| Crystal | System | Theory | Remark | Result |
|---|---|---|---|---|
| (CH3)2NNH2* → N(CH3)2* + NH2* on Rh(111) precovered with 9.9 F atoms/nm² | simulation cell of 1.01 nm² in the surface plane | harmonic transition-state theory on RPBE//rev-vdW-DF2 | the barrier may be too high, as the path starts above the reactants' lowest state; may be too fast, as any rise to the separated fragments isn't counted | log10 of the forward rate constant in s⁻¹ (200 °C) -5.9; log10 of the forward rate constant in s⁻¹ (300 °C) -2.7; log10 of the forward rate constant in s⁻¹ (400 °C) -0.5 |
| the reaction SiH3CH3* → SiH2CH3* + H* on Si-terminated tetragonal WSi2(112) precovered with 12.9 O per nm² | 1.24 nm² cell | harmonic transition-state theory on RPBE//rev-vdW-DF2 | the surface itself rearranges; may include a further rebuilding of the surface | log10 of the forward rate constant in s⁻¹ (200 °C) -2.6; log10 of the forward rate constant in s⁻¹ (300 °C) 0.0; log10 of the forward rate constant in s⁻¹ (400 °C) 1.8; log10 of the backward rate constant in s⁻¹ (300 °C, per site at unit coverages) 1.2; log10 of the reaction probability per collision from the gas (300 °C, if the layer doesn't block it) -16.6 |
| reaction of adsorbed AlCl2 with adsorbed CuI to form adsorbed AlCl2I and an adsorbed copper atom on Al/Cu-terminated θ-CuAl2(101) | - | harmonic transition-state theory on r2SCAN+rVV10//rev-vdW-DF2 | the same calculation in rev-vdW-DF2 missed its lab check on barriers; the saddle is only one stage's, and another may be higher; DFT didn't follow the whole path | log10 of the forward rate constant in s⁻¹ (200 °C, per site at unit coverages) 8.0; log10 of the forward rate constant in s⁻¹ (300 °C, per site at unit coverages) 8.7; log10 of the forward rate constant in s⁻¹ (400 °C, per site at unit coverages) 9.1; log10 of the backward rate constant in s⁻¹ (300 °C, per site at unit coverages) 9.6 |
| dissociation of adsorbed Al(C2H5)3 into adsorbed Al(C2H5)2 and C2H5 on the Al/Rh-terminated RhAl(110) surface bearing 5.9 Cl atoms per nm² | simulation cell of 1.01 nm² in the surface plane | harmonic transition-state theory on r2SCAN+rVV10//rev-vdW-DF2 | the same calculation in rev-vdW-DF2 missed its lab check on clean surfaces' barriers; the layer rearranges into a higher form than its reference, and a lower one may exist; it may split as it lands; the saddle has no imaginary mode on a rigid slab; may be too fast, as any rise to the separated fragments isn't counted | log10 of the forward rate constant in s⁻¹ (200 °C) 7.6; log10 of the forward rate constant in s⁻¹ (300 °C) 8.5; log10 of the forward rate constant in s⁻¹ (400 °C) 9.1 |